rhombohedral arsenic tritelluride, interstitial F (F(i)); the study of a defect (r²SCAN+rVV10, against HSE06's band edges); defect's formation energy in mid-gap, under the growth that favours it 1.08 eV; interstitial's formation energy in mid-gap, from its element -1.98 eV
monoclinic Zr2ON2 [C2/m, no. 12], interstitial Ni (Ni(i)); the study of a defect (r²SCAN, against HSE06's band edges); defect's formation energy in mid-gap, under the growth that favours it 1.27 eV; interstitial's formation energy in mid-gap, from its element 1.27 eV
LaNb7O12 [P21/c], interstitial Zn; the study of a defect (r²SCAN, against HSE06's band edges, with one trapped carrier's self-interaction removed); defect's formation energy in mid-gap, under the growth that favours it 1.81 eV; interstitial's formation energy in mid-gap, from its element 1.81 eV
orthorhombic Ag2SnTe2Se [Cmc21, no. 36], interstitial Cd (Cd(i)); the study of a defect (r²SCAN+rVV10, against HSE06's band edges); defect's formation energy in mid-gap, under the growth that favours it 1.34 eV; interstitial's formation energy in mid-gap, from its element 0.20 eV
orthorhombic calcium zirconium oxide, interstitial Mg (Mg(i)); the study of a defect (r²SCAN, against HSE06's band edges, with one trapped carrier's self-interaction removed); defect's formation energy in mid-gap, under the growth that favours it -0.16 eV; interstitial's formation energy in mid-gap, from its element -0.43 eV
orthorhombic InAsSe3 [Cmc21, no. 36], interstitial H (H(i)); the study of a defect (r²SCAN+rVV10, against HSE06's band edges); defect's formation energy in mid-gap, under the growth that favours it 1.21 eV
trigonal molybdenum sulfide selenide [P-3m1, no. 164], Bi at the Se position (Bi(Se)); the study of a defect (r²SCAN+rVV10, against HSE06's band edges); defect's formation energy in mid-gap, under the growth that favours it 0.71 eV
Ba2Si3O8 [P21], interstitial Li; the study of a defect (r²SCAN, against HSE06's band edges); defect's formation energy in mid-gap, under the growth that favours it -0.17 eV; interstitial's formation energy in mid-gap, from its element -1.48 eV
rhombohedral ordered ZnTe0.5Se0.5 [R3m, no. 160], P at the Se position (P(Se)); the study of a defect (r²SCAN+rVV10, against HSE06's band edges); defect's formation energy in mid-gap, under the growth that favours it 0.01 eV; defect's formation energy in mid-gap on its cheapest site, under the growth that favours it 0.01 eV
monoclinic CuNbO3 [C2/m, no. 12], Ni at the Cu position (Ni(Cu)); the study of a defect (r²SCAN, against HSE06's band edges); defect's formation energy in mid-gap, under the growth that favours it 1.68 eV
tetragonal magnesium germanium arsenide [I-42d, no. 122], Ga at the Ge position (Ga(Ge)); the study of a defect (r²SCAN, against HSE06's band edges); defect's formation energy in mid-gap, under the growth that favours it 0.34 eV
cubic ordered In0.25Al0.75P [P-43m, no. 215], Au at the Al position (Au(Al)); the study of a defect (r²SCAN, against HSE06's band edges); defect's formation energy in mid-gap, under the growth that favours it 1.71 eV
cubic In4SnSe4 [Pa-3, no. 205], interstitial K (K(i)); the study of a defect (r²SCAN, against HSE06's band edges); defect's formation energy in mid-gap, under the growth that favours it 0.95 eV; interstitial's formation energy in mid-gap, from its element -0.84 eV
tetragonal Cu2ZnGeTe4 [I-4, no. 82], interstitial Li (Li(i)); the study of a defect (r²SCAN, against HSE06's band edges); defect's formation energy in mid-gap, under the growth that favours it 0.74 eV; interstitial's formation energy in mid-gap, from its element -0.99 eV
hexagonal AgCuGa2O4 [P-6m2, no. 187], interstitial Sc (Sc(i)); the study of a defect (r²SCAN, against HSE06's band edges); defect's formation energy in mid-gap, under the growth that favours it 5.46 eV; interstitial's formation energy in mid-gap, from its element -2.02 eV
delafossite CuAlO2 [R-3m], interstitial Au; the study of a defect (r²SCAN, against HSE06's band edges); defect's formation energy in mid-gap, under the growth that favours it 4.55 eV; interstitial's formation energy in mid-gap, from its element 4.55 eV